First-principles data

compound	system	theory	remark	energy of the most strongly bound state found (relative to the separated reactants) [eV]	reaction energy (from the most strongly bound state found to the separated products) [eV]
MgCl2 (10-14) surface	ligand transfer Cl* + Sn(acac)2 → acac* + SnCl(acac), which hands acac to a top Mg atom (originally bonded to 5 Cl), 1.56 nm² cell	rev-vdW-DF2//r²SCAN+rVV10	not checked against measurements	-1.72	1.13